First-principles data

Calculations on thermal ALD of Ni2Si on Ni-terminated δ-Ni2Si(100) (axes b < a < c) from Ni(dmap)2, then SiH3CH3 (doses: 10 Pa for 2 s then 100 Pa for 10 s, with 5 s purges, dmap: 1-dimethylamino-2-propoxide) with a mean-field microkinetic model on optB88-vdW//rev-vdW-DF2 (worse than guessing on published processes) (remark: this model missed its lab check; growth from the precursor alone may be false; the model has no sink for the precursor's carbon, so any that stays limits growth; saturation is unsure, as dense layers rebuild the surface; no growth of Ni2Si, with solid SiO2 favoured; that may be false, as this functional puts deposition too far uphill; not yet steady) yield a net growth per cycle of nickel at a deposition temperature of 200 °C of 0.0083 atoms/nm² and a net growth per cycle of silicon at a deposition temperature of 200 °C of 0.017 atoms/nm².
Calculations on NiSi growth by thermal ALD (Ni(C5H5)(NO) → SiH2I2) on NiSi(111) with Ni/Si termination (doses: 10 Pa for 2 s then 100 Pa for 10 s, with 5 s purges) with a mean-field microkinetic model on r2SCAN+rVV10//rev-vdW-DF2 (worse than guessing on published processes) (remark: this model missed its lab check; the model has no sink for the precursor's carbon, so any that stays limits growth; some by-products' volatility is assumed; saturation is unsure, as dense layers rebuild the surface; no growth of NiSi, with solid Si3N4 favoured; that may be false, as this functional puts deposition too far uphill; not yet steady) yield a net growth per cycle of nickel at a deposition temperature of 100 °C of 0.00 atoms/nm², a net growth per cycle of silicon at a deposition temperature of 100 °C of 0.032 atoms/nm², a net growth per cycle of nickel at a deposition temperature of 300 °C of 0.012 atoms/nm² and a net growth per cycle of silicon at a deposition temperature of 300 °C of 0.024 atoms/nm².